First-principles data

Within r²SCAN, an O atom (bonded to 3 In and 1 Zn; 3.14 Å from the defect) at an O vacancy holding one H (charge +1; as H on metal; the missing O was bonded to 2 In and 1 Zn; nearest metals In at 2.0 Å, In at 2.2 Å, Zn at 2.6 Å, Ga at 3.4 Å and Ga at 3.6 Å) in InGaZnO<sub>4</sub> (amorphous) (remark: such values missed their lab check; a learned potential made the glass; includes a lasting rearrangement of the glass) is found to have a C_Q(¹⁷O) of -0.97 MHz and a quadrupolar asymmetry of 0.21.